When interstitial hydrogen impurity at the Σ5 (310)[001] symmetric tilt grain boundary of CsCl-type RuAl (preferred segregation site, areal solute density 1/0.84 nm⁻²) is calculated with r2SCAN, the shortest H-Ru distance from the solute is 1.85 Å, the Bader charge of the H solute is -0.26 e and the Voronoi volume of the H solute is 9.6 Å³. When interstitial H at the RuAl(110)/Si-terminated 3C-SiC(111) interface (most favorable segregation site, 1 solute per 1.64 nm², supercell with 13:20 surface cells, rotation angle 16.1°, in-plane strains in SiC of 0.8% and -1.3%) is calculated with r2SCAN (remark: an idealized interface, with no sites tried inside the SiC), the shortest H-Ru distance from the solute is 1.72 Å, the shortest H-Al distance from the solute is 1.92 Å, the shortest H-Si distance from the solute is 2.22 Å, the Bader charge of the H solute is -0.39 e and the Voronoi volume of the H solute is 8.9 Å³.